{"formula": "Sc2N (11-20)", "sg": "P6_3mc", "case": "8.0 Å film", "xc": "r2SCAN", "remark": "doubtful: the cells may differ in a second way, such as a distortion that only some of them made, so their differences needn't come from the stated change", "surface energy [J/m²]": 1.73}